DFT results

crystal	case	theory	remark	result
a shorted capacitor of tetragonal (P4mm) PbZr0.5Ti0.5O3 (001) between Cu(001) electrodes	16 cation planes thick, ending in (Zr,Ti)O2 below and PbO above, ordered alloy, fcc Cu strained to fit the film, single domain	RPBE on r2SCAN+rVV10 geometries	not checked against measurements; an interface reacted; a band edge may be pinned at the Fermi level	difference between the polarities in the two interfaces' mean electron barrier (polarized up minus down) 0.47 eV
a shorted capacitor of wurtzite Al0.67Sc0.33N (0001) between Mo(110) electrodes	8 cation planes thick, ordered alloy with zigzag chains of the rarer cation, bcc Mo strained to fit the film, abrupt single-domain model, with Pt in place of the metal of the electrode's first plane at its top interface	LDA on r2SCAN+rVV10 geometries	not checked against measurements; an electrode reconstructed	difference between the polarities in the two interfaces' mean electron barrier (polarized up minus down) -0.23 eV; energy difference between the polarities (polarized up minus down) -1.46 J/m²
a shorted capacitor of polar (Pca21) Hf0.5Zr0.5O2 (001) between RuAl(110) electrodes	8 cation planes thick, ordered alloy, CsCl-type RuAl strained to fit the film, abrupt single-domain model, polarization counted from cubic fluorite, with 1 O added for each outermost cation at its top interface	RPBE on r2SCAN+rVV10 geometries	not checked against measurements; an electrode reconstructed	difference between the polarities in the two interfaces' mean electron barrier (polarized up minus down) -0.13 eV; energy difference between the polarities (polarized up minus down) -0.40 J/m²
Pca2_1 Hf0.5Zr0.5O2(111) ferroelectric capacitor with Ir(111) electrodes under short-circuit boundary conditions	6 cation planes thick, ordered alloy, fcc Ir strained to fit the film, abrupt single-domain model, polarization counted from cubic fluorite, with 1 O removed for each outermost cation at its top interface	LDA on r2SCAN+rVV10 geometries	not checked against measurements	difference between the polarities in the two interfaces' mean electron barrier (polarized up minus down) -0.21 eV; energy difference between the polarities (polarized up minus down) 0.48 J/m²
wurtzite AlN(0001) sandwiched between short-circuited Ru(0001) electrodes	8 cation planes thick, hcp Ru strained to fit the film, abrupt single-domain model, with 1 N added for each outermost cation at its top interface	LDA on r2SCAN+rVV10 geometries	not checked against measurements	difference between the polarities in the two interfaces' mean electron barrier (polarized up minus down) -0.07 eV; energy difference between the polarities (polarized up minus down) -3.03 J/m²
Pca2_1 Hf0.5Zr0.5O2(111) ferroelectric capacitor with Pt(111) electrodes under short-circuit boundary conditions	6 cation planes thick, ordered alloy, fcc Pt strained to fit the film, abrupt single-domain model, polarization counted from cubic fluorite, with 1/2 O removed and 1/2 N added for each outermost cation at its top interface	RPBE on r2SCAN+rVV10 geometries	not checked against measurements; an electrode reconstructed	difference between the polarities in the two interfaces' mean electron barrier (polarized up minus down) 0.09 eV
(001)-oriented ferroelectric PbTiO3 film (P4mm) sandwiched between short-circuited VN(001) electrodes	16 cation planes, TiO2 at the bottom and PbO at the top, NaCl-type VN electrodes coherently strained to the film, abrupt single-domain	LDA on r2SCAN+rVV10 geometries	not checked against measurements; the electrode is strained by up to 5.3%; sensitive to spin; carriers spilled into the film in r2SCAN+rVV10, so barriers and fields reflect a pinned band edge, not the interface; electrons in the film probably pin an interface's barrier; sensitive to the k-mesh	difference between the polarities in the two interfaces' mean electron barrier (polarized up minus down) 0.17 eV